DFT results

LiInGe2O6 in C2/c, monoclinic; r2SCAN+rVV10; ρ 5.04 g/cc; ΔE vs. competing phases 35 meV atom⁻¹; energy of cohesion 4.89 eV atom⁻¹
CaIrSn in Pnma, orthorhombic; r²SCAN; ρ 8.94 g/cc; ΔE vs. competing phases 1 meV atom⁻¹; energy of cohesion 4.80 eV atom⁻¹; Fermi-level density of states 0.52 per eV per atom